DFT results

Formula	Case	Theory	Remark	Thermodynamic threshold energy at 0 K [eV]
gas-phase dissociative electron attachment e⁻ + MoPhCl5 → MoCl5 + Ph⁻	-	B2GP-PLYP-D3(BJ)//ωB97X-D3(BJ)	not checked against measurements	0.12
the gas-phase dissociative electron attachment e⁻ + CHClBr2 → CHClBr + Br⁻	-	PBE0-D3(BJ)//ωB97X-D3(BJ)	not checked against measurements	-0.81
the gas-phase dissociative electron attachment e⁻ + GeEt3 → GeEt2⁻ + C2H5	-	CCSD(T)//ωB97X-D3(BJ)	not checked against measurements	1.32
gas-phase dissociative electron attachment e⁻ + SiCl3(NHMe) → SiCl2(NHMe) + Cl⁻	-	CCSD(T)//ωB97X-D3(BJ)	not checked against measurements	1.25
MgCl + H⁺ + 2e⁻ channel in the electron ionization of gas-phase MgHCl	-	CCSD(T)//ωB97X-D3(BJ)	not checked against measurements	16.55
the gas-phase dissociative electron attachment e⁻ + Ni(allyl) → Ni⁻ + allyl	-	CCSD(T)//ωB97X-D3(BJ)	not checked against measurements	1.13
the gas-phase dissociative ionization e⁻ + HfF(NMe2)2 → HfF(NMe2) + NMe2⁺ + 2 e⁻	-	PBE0-D3(BJ)//ωB97X-D3(BJ)	not checked against measurements; a ground state's spin is unsure; the ion is taken intact, though it has a lower isomer	12.56
IF5 + F⁺ + 2e⁻ channel in the electron ionization of gas-phase IF6	-	CCSD(T)//ωB97X-D3(BJ)	not checked against measurements	18.19
gas-phase dissociative electron attachment e⁻ + dmap → CH2NMe2⁻ + MeCHO	parent molecule: 1-dimethylamino-2-propoxyl radical	CCSD(T)//ωB97X-D3(BJ)	not checked against measurements	0.17
gas-phase dissociative electron attachment e⁻ + MoCp(CO)2 → Mo(CO)2 + Cp⁻	-	r²SCAN-D4//ωB97X-D3(BJ)	not checked against measurements; a ground state's spin is unsure	2.52
dissociative attachment process e + RuF6 → F⁻ + RuF5 in the gas phase	-	ωB97M-V//ωB97X-D3(BJ)	not checked against measurements	-1.79
electron-induced dipolar dissociation of gaseous ZrCl2(NH2)2 into ZrCl2(NH2)⁺ and NH2⁻	-	ωB97M-V//ωB97X-D3(BJ)	not checked against measurements	10.70